DFT results

r2SCAN+U run on Cu3MnO4 (Cc, #9) finished: net magnetization per magnetic atom after relaxation of the spin directions = 0.00 μB